amorphous InGaZnO4, O atom (of a hydroxyl; neighbours Zn at 2.08 Å (which has 4 O), Ga at 2.13 Å (5 O), In at 2.18 Å (5 O); H at 0.974 Å; 0.97 Å from the defect) at interstitial H (charge +1; as a hydroxyl; nearest metals Zn at 2.5 Å, Ga at 2.5 Å, In at 2.6 Å, In at 3.4 Å and In at 3.4 Å), broadening of 1 eV, energy axis shifted so the ZnO peak matches experiment by LAK with a full core hole on r²SCAN geometries (remark: such values missed their lab check; a learned potential made the glass) -> onset of the O K-edge absorption (where the cross-section reaches 0.25 Mb) 533.72 eV, centroid of the O K-edge absorption (over 528 to 548 eV) 539.25 eV, peak energy of the O K-edge absorption (1st of 2 peaks) 536.0 eV, peak energy of the O K-edge absorption (2nd of 2 peaks) 539.4 eV